When LaAu [P63/mmc] is calculated with MACE-MPA-0 (machine-learned potential), the average volume per atom is 31 Å³ per atom.
When TiMoTaC3 [P3m1] is calculated with r2SCAN meta-GGA, the average volume per atom is 11 Å³ per atom.
When Ta8Pt [I4/mmm] is calculated with GGA-PBEsol, the average volume per atom is 17 Å³ per atom.
We ran r2SCAN meta-GGA on Pt₅Pd₃Fe [Imm2] (antiferromagnetic order between adjacent (001) planes) and found that its average volume per atom is 15 Å³ per atom.
When Ta2WCo9 [R3m] (+1% biaxial strain in the (10-10) plane) is calculated with GGA-PBEsol, the average volume per atom is 12 Å³ per atom.
When Ga7AlTeSe7 [P3m1] (+0.5% uniaxial strain along [1-100]) is calculated with rev-vdW-DF2, the average volume per atom is 26 Å³ per atom.
When PbGa₄Zn₃Sr₂ [P-4m2] (-0.8% axial strain in the [110] direction) is calculated with PET-MAD-S 1.6 (machine-learned potential), the average volume per atom is 22 Å³ per atom.
When Ga₆Cr₆Mn [Immm] is calculated with r2SCAN meta-GGA, the average volume per atom is 14 Å³ per atom.
When Sn₃TiS₈ [R-3m] (biaxial ε∥ = -2%, (11-20) plane) is calculated with GGA-PBEsol, the average volume per atom is 22 Å³ per atom.
We ran PET-OMat-S (machine-learned potential) on Ce2Pt4ZnSn3 [P-4m2] (-0.75% biaxial strain in the (110) plane) and found that its average volume per atom is 22 Å³ per atom.
When Al3BAs3Sb [Amm2] is calculated with PET-OMat-S (machine-learned potential), the average volume per atom is 22 Å³ per atom.
We ran PET-MAD-S 1.6 (machine-learned potential) on Zn2SnGeW2O12 [P-3] and found that its average volume per atom is 11 Å³ per atom.